Rh4CdZnTe2 [I4/mmm] was studied in DFT-r2SCAN, where its volume equals 20.1 Å³ per atom. TaNbC2 [P6_3/mmc] was studied in DFT-r2SCAN, where its volume equals 11.1 Å³ per atom.